Calculated properties

| Formula | Symmetry | Case | Theory | Result |
|---|---|---|---|---|
| monoclinic Sr-Mg-Au compound Sr3MgAu3 | #12 | (20-1) slab | DFT (r2SCAN) | work function 2.55 eV |
| M-terbium tantalate | - | - | DFT (r2SCAN) | density 9.04 g/cm³; energy above competing phases 5 meV/atom |
| tetragonal SrCoAsH | #129 | - | DFT (r2SCAN) | formation energy -0.67 eV per atom |
| tetragonal Ba2CuO2Cl2 | #139 | - | r²SCAN+rVV10 | density 5.35 g/cm³; energy above competing phases -3 meV/atom; cohesive energy 4.84 eV/atom |
| monoclinic hafnium iron germanide Hf3FeGe3 | #12 | - | DFT (r2SCAN) | density 11.22 g/cm³; energy above competing phases 35 meV/atom; cohesive energy 5.66 eV/atom; states at Fermi level 0.40 per eV per atom |
| monoclinic zinc platinum oxide Zn15PtO16 | #8 | - | r²SCANh | largest atomic moment 0.85 μB; magnetisation 0.00 T |
| rhombohedral zinc beryllium sulfide Zn3BeS4 | #160 | substitutional Cu impurity at the Zn site (Cu_Zn) | r²SCAN, against HSE06's band edges | defect's acceptor level, above the valence-band top 1.47 eV; defect's deepest level, from the nearer band edge 1.47 eV |
| cubic Ni-Zn-Bi compound NiZnBi | #216 | (210) slab, no spin | DFT (r2SCAN) | work function 4.28 eV |
| orthorhombic ordered Ta1.5Nb0.5Ru | #65 | - | DFT (r2SCAN) | shear modulus 109 GPa; Young's modulus 285 GPa |
| monoclinic zirconium vanadium oxide Zr4VO8 | #5 | - | r²SCAN+U+rVV10 | magnetic moment 0.00 μB per atom |
| Li3Mg2Hg | Amm2 | - | r²SCAN+rVV10 | shear modulus 20 GPa; Young's modulus 50 GPa |
| orthorhombic yttrium gallium nitride YGaN2 | #33 | - | DFT (r2SCAN) | electronic permittivity by r2SCAN 5.91 |
| orthorhombic bismuth gallium oxide Bi3GaO6 | #36 | - | r²SCAN+rVV10 | volume 15.0 Å³ per atom |
| orthorhombic potassium copper chloride K2CuCl5 | #62 | - | r²SCAN+rVV10 | volume 24.3 Å³ per atom |
| tetragonal AgCuZnSnTe4 | #82 | (103) slab | r²SCAN+rVV10 | surface energy 0.49 J/m² |
| orthorhombic cesium lanthanum zinc telluride CsLaZnTe3 | #63 | neutral vacancy on the Zn sublattice (V_Zn) | r²SCAN+rVV10 | change of the net moment by a vacancy 0.00 μB |
| D03-ordered triiron aluminide | - | (311) slab | DFT (r2SCAN) | surface energy 2.21 J/m² |
| rhombohedral ordered Mg0.5Cd0.5O | #166 | Si interstitial defect (Si_i) | DFT (r2SCAN) | binding energy of one added Si atom -3.61 eV; volume that one added Si atom takes up 31.9 Å³; change of the cell's net moment with one Si atom added 0.00 μB |
| NbIrMoS7 | C2/m | no spin | r²SCAN+D4 | formation energy -0.74 eV per atom |
| rhombohedral HgGa4As4S | #160 | - | the study of doping limits (r²SCAN, against HSE06's band edges) | n-type doping limit below the conduction-band bottom -0.08 eV; p-type doping limit above the valence-band top 0.63 eV; higher doping limit 0.63 eV |
| tetragonal ordered ZnTe0.25Se0.75 | #121 | - | r²SCAN+rVV10 | mean surface energy of the equilibrium shape 0.51 J/m²; share of the equilibrium shape on its main form of face 68 %; flatness of the equilibrium shape 1.01; elongation of the equilibrium shape 1; sphericity of the equilibrium shape 0.90; formation energy of a 5 nm particle -0.641 eV per atom |
| Nb5Al2C3 | R-3m | neutral Al vacancy | DFT (r2SCAN) | change of the net moment by a vacancy 0.00 μB |
| BaGe2P2 | P42mc | - | r²SCAN+rVV10 | surface energy of the lowest termination of the easiest face 0.83 J/m² |
| fcc cobalt | - | - | DFT (r2SCAN) | root-mean-square Fermi velocity 6.55 10⁵ m/s; plasma frequency along a 7.99 eV; plasma frequency along b 7.99 eV; plasma frequency along c 7.99 eV |
| tetragonal cesium perbromate | #141 | - | r²SCAN+rVV10 | density 3.96 g/cm³; energy above competing phases 244 meV/atom; cohesive energy 2.76 eV/atom |
| CaPd3V4O12 | Im-3 | - | DFT (r2SCAN) | magnetic moment 0.20 μB per atom |
| Bi7Ta3O18 | C2/m | Nb on Bi's site | the study of a defect in HSE06 (with r²SCAN's lattice and size correction) | defect's donor level by HSE06, below the conduction-band bottom 1.15 eV; defect's deepest level by HSE06, from the nearer band edge 1.15 eV |
| AgInGeSe4 | I-4 | - | r²SCAN+rVV10 | density 5.57 g/cm³; energy above competing phases -17 meV/atom; cohesive energy 3.38 eV/atom |
| orthorhombic potassium silver zirconium sulfide KAgZrS3 | #63 | - | DFT (r2SCAN) | electronic permittivity by r2SCAN 6.90 |
| monoclinic CuIn2S3I | #8 | - | an optimally tuned hybrid with spin-orbit coupling | calculated band gap 1.86 eV |
| rhombohedral ordered Zr0.5Ti0.5C | #166 | - | DFT (r2SCAN) | formation energy -0.93 eV per atom |
| monoclinic vanadium ruthenium phosphide VRuP2 | #11 | - | DFT (r2SCAN) | magnetic moment 0.00 μB per atom |